{"formula": "SrYAgSe3", "sg": "Cmcm, orthorhombic", "xc": "GGA-PBEsol", "CBM effective mass [m₀]": 0.73}
{"formula": "B5Bi2As2Sb", "sg": "R3m, rhombohedral", "xc": "TASK", "CBM effective mass [m₀]": 0.19}